Ba3Cu [#65] was studied in r2SCAN+rVV10, where its E_f equals 0.12 eV atom⁻¹.